{"compound": "Cr3Pb", "space_group": "Pm-3n", "method": "DFT (LDA)", "remark": "doubtful", "average volume per atom [Å^3/atom]": 13.3}
{"compound": "Ti5C2N3", "space_group": "R-3m", "system": "biaxially strained by -2% in the (0001) plane", "method": "DFT (PBE)", "DOS within ~0.2 eV of EF [states/eV per atom]": 0.285}
{"compound": "ordered WS1.75Se0.25", "space_group": "P3m1", "method": "PBE+D3(BJ)", "calculated energy gap [eV]": 0.74}
{"compound": "LaRu3Si2", "space_group": "P6/mmm", "system": "started as P63/mcm", "method": "DFT (PBEsol)", "ΔEf [eV atom⁻¹]": -0.63}
{"compound": "Sr2ZrRuO6", "space_group": "I4/m", "method": "DFT (r2SCAN)", "remark": "doubtful: it includes the strain energy of another functional's geometry", "ΔEf [eV atom⁻¹]": -2.82}
{"compound": "Y2InGaO6", "space_group": "P-6m2", "method": "WC", "conduction-band effective mass [mₑ]": 0.38}
{"compound": "Li8HfO6", "space_group": "R-3", "system": "biaxially strained by -1% in the (0001) plane", "method": "DFT (PBEsol)", "average volume per atom [Å^3/atom]": 8.8}
{"compound": "ordered In0.5Ga0.5S", "space_group": "P63mc", "method": "PBE+D3(BJ)", "elastic stiffness constant C13 [GPa]": 11.98, "elastic stiffness constant C33 [GPa]": 40.41, "elastic stiffness constant C44 [GPa]": 10.11, "VRH Poisson's ratio": 0.259}